formula	space group	system	method	result
Sc5Ga2N7	R-3m	+1% (0001) biaxial strain	DFT (PBE)	strain along the (0001) plane normal -0.435 %
In2Ga3AlP6	Cm	-0.8% biaxial strain in the (100) plane	DFT (PBEsol)	harmonic average of the effective mass of holes over crystal directions 0.262 m0; total energy per atom referenced to zero strain 1.475 meV per atom; ⟨σ_∥⟩ (tension positive) -1.293 GPa
BAl3N4	P-43m	-	GW (G0W0 from PBE)	theoretical minimum direct band gap 4.636 eV
Cd4Zn2S5Te	P3m1	-	DFT (PBE)	formation energy per atom -0.6 eV per atom